DFT results

At the LDA level, MgZn$_{2}$Cl$_{6}$ in C2/m shows a conduction-band effective mass of 0.39 m0.
At the r2SCAN level, hexagonal SrNiO$_{3}$ in P6$_{3}$/mmc (pressurized to 9 GPa) shows an orientationally averaged effective hole mass (harmonic average) of 3.514 m0 and a median ħω of optical transitions of 3.529 eV.
According to r2SCAN, ordered Ga$_{0.75}$Al$_{0.25}$P$_{0.5}$Sb$_{0.25}$As$_{0.25}$ in P1 has a theoretical lowest direct band-gap energy E$_{dir}$ of 0.632 eV.
At the HSE06 level, Cs2MgH4 in I4/mmm shows a ΔE$_{f}$ of -0.26 eV/atom.
At the MACE-MPA-0 (machine-learned potential) level, CrHfCN in Imma shows a cell volume per atom of 10.3 A^3/atom.
According to WC, Ba$_{4}$Zn$_{3}$Al in Pmm2 (under +0.75% shear between [100] and [001]) has a N(E) within ~0.2 eV of E$_{F}$ of 0.698 states/eV per atom.
According to HSE06, SrLu$_{2}$HfO$_{6}$ in R-3 (biaxially strained by -1% in the (0001) plane) has a lattice parameter a of 5.811 Å, a lattice constant c of 15.13 Å, a density ρ of 8.016 g cm⁻³, a ⟨d$_{NN}$⟩ of 2.141 Å, a shortest bond length from Sr to its first coordination sphere of 2.490 Å and a d$_{max}$ from Sr to its first coordination shell of 2.490 Å.
According to MEAM (force field), CoPd$_{2}$ in Immm has a frequency of the lowest Γ-point optical mode (negative values denote imaginary frequencies) of 153.7 cm⁻¹.
At the HISS level, MgAuAg in I4mm shows a theoretical energy gap of 0.00 eV.
At the SevenNet-l3i5 (machine-learned potential) level, Co$_{2}$RuNi$_{2}$Al$_{5}$ in P4mm (-1.5% strain applied along the [001] axis) shows an elastic strain energy of 1.172 meV atom⁻¹ and a uniaxial tensile stress (negative in compression) of -2.070 GPa.
At the PBEsol level, Pd$_{2}$CuGa in P4/mmm (biaxially strained by +1.6% in the (001) plane) shows a frequency of the lowest Γ-point optical mode (negative values denote imaginary frequencies) of 104.5 cm⁻¹.
According to vdW-DF-C09, V$_{4}$C$_{3}$O in R-3m has a N(E) within ~0.2 eV of E$_{F}$ of 0.512 states/eV per atom.
According to PET-MAD-S 1.6 (machine-learned potential), MgCdB4 in Pmma has a cell volume per atom of 10.2 A^3/atom.
At the HSE06 level, Ti$_{3}$Cu$_{2}$In$_{3}$ in P-62m (biaxially strained by -0.8% in the (0001) plane) shows a N(E) within ~0.2 eV of E$_{F}$ of 0.367 states/eV per atom, a spin polarisation near the Fermi level of -77.81 %, a maximum spin magnetic moment on a single atom of 0.321 Bohr magnetons, an elastic strain energy of 1.314 meV atom⁻¹ and a mean in-plane stress σ$_{∥}$ (positive = tensile) of -1.335 GPa.
According to r2SCAN, TaPd2Cu in Fmmm (on the lattice of VPd2Cu) has a ⟨d$_{NN}$⟩ of 2.679 Å and an average of the 12 shortest interatomic distances from the Ta site of 2.694 Å.
At the rMS-RPBEl level, InGe$_{2}$Te$_{3}$ in Immm (biaxially strained by +3% in the (001) plane) shows a N(E) within ~0.2 eV of E$_{F}$ of 0.411 states/eV per atom.
At the HSE06+BSE level, LaFBr$_{2}$ in R3m (remark: doubtful) shows a binding energy of the lowest zero-momentum exciton of 1.046 eV, an excitation energy of the lowest-lying bright excitonic state of 4.120 eV and a n$_{BSE}$(589 nm) of 2.038.
According to LDA, ZrNH in P4/nmm (remark: doubtful: it includes the strain energy of another functional's geometry) has a ΔE vs. F-43m order of 184.0 meV atom⁻¹.
According to GAM, Bi2CN2O2 in P63/mmc has an orientationally averaged effective hole mass (harmonic average) of 1.711 m0, a G$_{H}$ of 23.24 GPa, a Hill-averaged Young's modulus of 64.08 GPa, an elastic tensor component C$_{11}$ of 121.8 GPa and an elastic tensor component C$_{12}$ of 58.22 GPa.
At the PBEsol+DMFT level, ReTiSe4 in Cmmm shows a highest long-lived on-site d-electron moment in the paramagnetic (PM) phase of 0.114 Bohr magnetons, a largest unscreened (instantaneous) d-shell local moment of 1.541 Bohr magnetons and a mass enhancement m*/m of 1.035.
According to BEEF-vdW, Zn$_{6}$S$_{2}$Te$_{3}$Se in P1 has a conduction-band effective mass of 0.11 m0.
At the PBEsol level, Ru$_{2}$Co$_{4}$Ag in R3m (keeping the Ru$_{2}$Co$_{4}$Cu lattice) shows a net spin moment of 0.75 μ_B/atom.
According to r2SCAN, Nb5Ge3 in I4/mcm (at 15 GPa) has a theoretical energy gap of 0.00 eV. As measured, Nb5Ge3 (I4/mcm) at ambient pressure has a band gap of 0 eV (a metal, no gap).
According to SCAN+rVV10, Ge$_{3}$Sb$_{2}$Se$_{3}$Te$_{3}$ in R3m (remark: doubtful: it includes the strain energy of another functional's geometry) has a ΔE$_{f}$ of -0.11 eV/atom.